Computed values

Compound	Symmetry	System	Functional	Result
Cd4ZnSTe4	R3m	-1% biaxial strain in the (11-20) plane	r2SCAN0	calculated band gap 2.07 eV
wurtzite BeO	-	under uniaxial strain of +2.4% in the [1-100] direction	r2SCAN meta-GGA	strain energy E<sub>s</sub> 4.724 meV/atom; uniaxial normal stress (compression negative) 9.570 GPa
Ba<sub>2</sub>MgTe<sub>2</sub>Cl<sub>2</sub>	I4/mmm, no. 139	-	BLYP	cell volume per atom 39.0 Å³ per atom
ordered Si<sub>2.5</sub>Ge<sub>1.5</sub>C	R3m, no. 160	under an applied pressure of 8 GPa	DFT-LDA	cell volume per atom 15.1 Å³ per atom
RuPtGa2	P4/mmm	-	WC	electronic DOS in a window of about ±0.2 eV centered on the Fermi energy 0.300 states/eV per atom; mean Fermi speed 5.415 10⁵ m/s
AuCd<sub>5</sub>	P-62m, no. 189	-	DFT (PBEsol)	electrical resistivity at 300 K 6.4 μΩ cm
Ba<sub>2</sub>Zn<sub>3</sub>	Immm, no. 71	constrained to the Ca<sub>2</sub>Zn<sub>3</sub> lattice	BLYP	electronic DOS in a window of about ±0.2 eV centered on the Fermi energy 0.554 states/eV per atom
Al<sub>3</sub>NPAs	Imm2, no. 44	-2% biaxial strain parallel to (001)	r2SCAN meta-GGA	maximum distance from N to its first-shell neighbors 2.014 Å; strain along the (001) plane normal 2.342 %